Simulation summary

G0W0@r2SCAN (with r2SCAN's spin-orbit coupling added) gives Lu2SSe2 (Fddd) a computed smallest direct gap from G0W0 with spin-orbit coupling of 2.60 eV and a computed E_g,dir − E_g (G0W0+SOC) of 0.08 eV. r²SCAN gives CrMnSi2 (P21) a shear elastic modulus of 130 GPa and an elastic modulus of 320 GPa.